Calculations on VTiScH7 [Cmcm] with DFT-r2SCAN yield a calculated energy gap of 0.00 eV.
With HSE06+D3, we obtain for CrSc2FeN4 [C2] a calculated energy gap of 1.52 eV.
With DFT-r2SCAN, we obtain for K2Na2ZnAs2 [R-3m] a calculated energy gap of 1.05 eV.
With DFT-HSE06, we obtain for Bi3LiO4Br2 [Amm2] a calculated energy gap of 3.31 eV.
Calculations on ordered Na0.5Li0.5BF4 [Amm2] with r2SCAN0 yield a calculated energy gap of 12.13 eV.
With DFT-HSE06, we obtain for Ta3Cs2I6Cl3 [C2/m] a calculated energy gap of 1.59 eV.
Calculations on double perovskite UZnSr2O6 with DFT-r2SCAN yield a calculated energy gap of 1.98 eV.
Calculations on ordered K0.5Li1.5ZrBr6 [C2] with DFT-r2SCAN yield a calculated energy gap of 3.17 eV.
With r2SCAN+U, we obtain for FeCsF3 [P-1] a calculated energy gap of 3.15 eV.
Calculations on KH2F3 [P3_121] with DFT-HSE06 yield a calculated energy gap of 9.25 eV.
Calculations on CuNa3SeCl2 [P6_3/mmc] with DFT-HSE06 yield a calculated energy gap of 1.76 eV.
Calculations on Pt2CaO4 [I4_1/a] with DFT-r2SCAN yield a calculated energy gap of 0.00 eV.